{"compound": "Tl3AgMn2Se6", "space_group": "C2/m", "method": "r²SCAN", "6s orbital population per Tl atom (occupied states)": 1.8, "Tl 6s-band center vs. E_F (occupied states) [eV]": -4.94, "6p orbital population per Tl atom (occupied states)": 1.1, "4d orbital population per Ag atom (occupied states)": 9.7, "Ag 4d-band center vs. E_F (occupied states) [eV]": -3.81, "3d orbital population per Mn atom (occupied states)": 5.3}